Calculated properties

When ZnCoF5 (P-1) is calculated with r2SCAN+U, the electron occupation of the 3d subshell per zinc atom is 9.9, the occupied Zn 3d band center relative to the valence band maximum is -3.14 eV, the electron occupation of the 3d subshell per cobalt atom is 6.6, the occupied Co 3d band center relative to the valence band maximum is -4.80 eV, the electron occupation of the 2p subshell per fluorine atom is 5.7 and the occupied F 2p band center relative to the valence band maximum is -2.79 eV.
When C18H28CoF6O6 (P-1) is calculated with r2SCAN+rVV10, the electron occupation of the 3d subshell per cobalt atom is 7.2, the occupied Co 3d band center relative to the valence band maximum is -1.95 eV, the electron occupation of the 1s subshell per hydrogen atom is 0.6, the occupied H 1s band center relative to the valence band maximum is -5.71 eV, the electron occupation of the 2p subshell per carbon atom is 2.6 and the occupied C 2p band center relative to the valence band maximum is -5.93 eV.
We ran r2SCAN on BiAg2AsS4 (Imma, orthorhombic) and found that its electron occupation of the 4d subshell per silver atom is 9.8, its occupied Ag 4d band center relative to the valence band maximum is -3.79 eV, its electron occupation of the 6s subshell per bismuth atom is 2.0, its occupied Bi 6s band center relative to the valence band maximum is -10.63 eV, its electron occupation of the 6p subshell per bismuth atom is 2.2 and its electron occupation of the 4s subshell per arsenic atom is 2.0.
When AlRuSc (Pnma, orthorhombic) is calculated with r2SCAN, the electron occupation of the 3d subshell per scandium atom is 1.7, the Sc 3d-band center vs. E_F (occupied states) is -2.16 eV, the electron occupation of the 4d subshell per ruthenium atom is 7.7, the Ru 4d-band center vs. E_F (occupied states) is -2.18 eV, the electron occupation of the 3p subshell per aluminum atom is 2.1 and the Al 3p-band center vs. E_F (occupied states) is -3.21 eV.
We ran r2SCAN on RbTeF5 (Pnma, orthorhombic) and found that its electron occupation of the 2p subshell per fluorine atom is 5.6 and its occupied F 2p band center relative to the valence band maximum is -2.94 eV.
When ScKRb2Br6 (P21/c, monoclinic) is calculated with r2SCAN+rVV10, the electron occupation of the 4p subshell per rubidium atom is 6.0, the occupied Rb 4p band center relative to the valence band maximum is -8.87 eV, the electron occupation of the 3p subshell per potassium atom is 6.0, the occupied K 3p band center relative to the valence band maximum is -11.64 eV, the electron occupation of the 3d subshell per scandium atom is 1.5 and the electron occupation of the 4p subshell per bromine atom is 5.6.
We ran r2SCAN on In2AuPd (P-3m1, trigonal) and found that its electron occupation of the 5p subshell per indium atom is 1.9 and its In 5p-band center vs. E_F (occupied states) is -3.38 eV.
We ran r2SCAN on V2CaBaO7 (Pnma, orthorhombic) and found that its electron occupation of the 5p subshell per barium atom is 6.0, its occupied Ba 5p band center relative to the valence band maximum is -9.85 eV, its electron occupation of the 3d subshell per vanadium atom is 3.0, its occupied V 3d band center relative to the valence band maximum is -2.88 eV, its electron occupation of the 2p subshell per oxygen atom is 4.9 and its occupied O 2p band center relative to the valence band maximum is -1.83 eV.
When thallium tribromide (TlBr3) (C2/m, monoclinic) is calculated with r2SCAN+rVV10, the electron occupation of the 6s subshell per thallium atom is 1.1, the occupied Tl 6s band center relative to the valence band maximum is -5.44 eV, the electron occupation of the 6p subshell per thallium atom is 1.4, the electron occupation of the 4p subshell per bromine atom is 5.2 and the occupied Br 4p band center relative to the valence band maximum is -1.21 eV.
We ran r2SCAN on Zn14AgSc (Amm2, orthorhombic) and found that its electron occupation of the 3d subshell per scandium atom is 2.5, its Sc 3d-band center vs. E_F (occupied states) is -1.67 eV, its electron occupation of the 4d subshell per silver atom is 9.8, its Ag 4d-band center vs. E_F (occupied states) is -5.48 eV, its electron occupation of the 3d subshell per zinc atom is 10 and its Zn 3d-band center vs. E_F (occupied states) is -7.77 eV.
We ran r2SCAN+rVV10 on C5H5O4Cl (P-1) and found that its electron occupation of the 2p subshell per carbon atom is 2.4, its occupied C 2p band center relative to the valence band maximum is -4.98 eV, its electron occupation of the 1s subshell per hydrogen atom is 0.5, its occupied H 1s band center relative to the valence band maximum is -5.76 eV, its electron occupation of the 2p subshell per oxygen atom is 4.7 and its occupied O 2p band center relative to the valence band maximum is -3.66 eV.
When Pd8ZnBi2 (C2/m) is calculated with r2SCAN, the electron occupation of the 6p subshell per bismuth atom is 3.0 and the Bi 6p-band center vs. E_F (occupied states) is -4.02 eV.
We ran r2SCAN on GaCuTi2 (P4/mmm, tetragonal) and found that its electron occupation of the 3d subshell per titanium atom is 3.0, its Ti 3d-band center vs. E_F (occupied states) is -1.71 eV, its electron occupation of the 3d subshell per copper atom is 9.6, its Cu 3d-band center vs. E_F (occupied states) is -3.39 eV, its electron occupation of the 4s subshell per gallium atom is 1.1 and its Ga 4s-band center vs. E_F (occupied states) is -7.01 eV.
We ran r2SCAN+rVV10 on C5H4BrCl2CuN (C2/c, monoclinic) and found that its electron occupation of the 2p subshell per nitrogen atom is 3.6, its occupied N 2p band center relative to the valence band maximum is -5.40 eV, its electron occupation of the 1s subshell per hydrogen atom is 0.7, its occupied H 1s band center relative to the valence band maximum is -6.12 eV, its electron occupation of the 3d subshell per copper atom is 9.3 and its occupied Cu 3d band center relative to the valence band maximum is -2.08 eV.
We ran r2SCAN on Mg2CoNiGe2 (Ibam) and found that its electron occupation of the 4p subshell per germanium atom is 3.7 and its Ge 4p-band center vs. E_F (occupied states) is -3.45 eV.
When In3Rh2Y3 (P-62m, hexagonal) is calculated with r2SCAN, the electron occupation of the 5p subshell per indium atom is 2.1 and the In 5p-band center vs. E_F (occupied states) is -2.32 eV.
We ran r2SCAN+rVV10 on CuY2Sb4 (P-4m2, tetragonal) and found that its electron occupation of the 4d subshell per yttrium atom is 2.2, its Y 4d-band center vs. E_F (occupied states) is -2.58 eV, its electron occupation of the 3d subshell per copper atom is 9.7, its Cu 3d-band center vs. E_F (occupied states) is -3.64 eV, its electron occupation of the 5s subshell per antimony atom is 1.6 and its Sb 5s-band center vs. E_F (occupied states) is -9.36 eV.
When AgSbOSe (P21) is calculated with r2SCAN, the electron occupation of the 4d subshell per silver atom is 9.8, the occupied Ag 4d band center relative to the valence band maximum is -3.70 eV, the electron occupation of the 5s subshell per antimony atom is 1.7, the occupied Sb 5s band center relative to the valence band maximum is -7.80 eV, the electron occupation of the 5p subshell per antimony atom is 1.7 and the occupied Sb 5p band center relative to the valence band maximum is -4.16 eV.
When Pd8BaP4 (I4/m, tetragonal) is calculated with r2SCAN, the electron occupation of the 5p subshell per barium atom is 6.0, the Ba 5p-band center vs. E_F (occupied states) is -13.95 eV, the electron occupation of the 4d subshell per palladium atom is 9.2, the Pd 4d-band center vs. E_F (occupied states) is -3.66 eV, the electron occupation of the 3p subshell per phosphorus atom is 3.6 and the P 3p-band center vs. E_F (occupied states) is -4.67 eV.
We ran r2SCAN on ordered IrSn0.75Si0.25 (Pm, monoclinic) and found that its electron occupation of the 3p subshell per silicon atom is 2.6 and its Si 3p-band center vs. E_F (occupied states) is -4.27 eV.
When AgZn4Ga5 (C2/m) is calculated with r2SCAN, the electron occupation of the 4p subshell per gallium atom is 2.4 and the Ga 4p-band center vs. E_F (occupied states) is -3.91 eV.
When InNaBr2 (Fd-3m, cubic) is calculated with r2SCAN+rVV10, the electron occupation of the 5s subshell per indium atom is 1.9, the occupied In 5s band center relative to the valence band maximum is -2.34 eV, the electron occupation of the 5p subshell per indium atom is 0.8, the electron occupation of the 4p subshell per bromine atom is 5.5 and the occupied Br 4p band center relative to the valence band maximum is -2.38 eV.
We ran r2SCAN on HfUK2N4 (P2/m, monoclinic) and found that its electron occupation of the 5d subshell per hafnium atom is 2.0, its occupied Hf 5d band center relative to the valence band maximum is -2.73 eV, its electron occupation of the 2p subshell per nitrogen atom is 4.0 and its occupied N 2p band center relative to the valence band maximum is -2.16 eV.
We ran r2SCAN on Al2IrCoFe2Ti2 (P-4m2, tetragonal) and found that its electron occupation of the 5d subshell per iridium atom is 8.0, its occupied Ir 5d band center relative to the valence band maximum is -3.76 eV, its electron occupation of the 3p subshell per aluminum atom is 2.5 and its occupied Al 3p band center relative to the valence band maximum is -3.58 eV.
When CaPd5P2 (Immm) is calculated with r2SCAN, the electron occupation of the 4d subshell per palladium atom is 9.2, the Pd 4d-band center vs. E_F (occupied states) is -3.36 eV, the electron occupation of the 3p subshell per phosphorus atom is 3.7 and the P 3p-band center vs. E_F (occupied states) is -4.80 eV.
When ErCrB4 (Pbam) is calculated with r2SCAN, the electron occupation of the 5d subshell per erbium atom is 2.1, the Er 5d-band center vs. E_F (occupied states) is -4.15 eV, the electron occupation of the 3d subshell per chromium atom is 4.9, the Cr 3d-band center vs. E_F (occupied states) is -2.64 eV, the electron occupation of the 2p subshell per boron atom is 2.5 and the B 2p-band center vs. E_F (occupied states) is -4.49 eV.
When MnPtSb (F-43m) is calculated with r2SCAN, the electron occupation of the 5p subshell per antimony atom is 3.7 and the Sb 5p-band center vs. E_F (occupied states) is -3.93 eV.
We ran r2SCAN+rVV10 on Fr6SnBr8 (R-3) and found that its electron occupation of the 5s subshell per tin atom is 2.0, its occupied Sn 5s band center relative to the valence band maximum is -4.66 eV, its electron occupation of the 5p subshell per tin atom is 1.4, its electron occupation of the 4p subshell per bromine atom is 5.7 and its occupied Br 4p band center relative to the valence band maximum is -1.53 eV.
We ran r2SCAN on AgFe2Sc8 (Imm2, orthorhombic) and found that its electron occupation of the 3d subshell per scandium atom is 1.9, its Sc 3d-band center vs. E_F (occupied states) is -1.08 eV, its electron occupation of the 3d subshell per iron atom is 6.8, its Fe 3d-band center vs. E_F (occupied states) is -2.11 eV, its electron occupation of the 4d subshell per silver atom is 9.7 and its Ag 4d-band center vs. E_F (occupied states) is -5.37 eV.
We ran r2SCAN on Hf4GaC2S (P-6m2) and found that its electron occupation of the 2p subshell per carbon atom is 3.3, its C 2p-band center vs. E_F (occupied states) is -3.74 eV, its electron occupation of the 3p subshell per sulfur atom is 4.6 and its S 3p-band center vs. E_F (occupied states) is -5.46 eV.
We ran r2SCAN on ordered Ba0.8Sr0.2Zn (P4/mmm, tetragonal) and found that its electron occupation of the 5p subshell per barium atom is 6.0, its Ba 5p-band center vs. E_F (occupied states) is -14.08 eV, its electron occupation of the 3d subshell per zinc atom is 10 and its Zn 3d-band center vs. E_F (occupied states) is -7.20 eV.
When CdRh4Gd (F-43m, cubic) is calculated with r2SCAN, the electron occupation of the 4d subshell per cadmium atom is 9.9 and the Cd 4d-band center vs. E_F (occupied states) is -8.84 eV.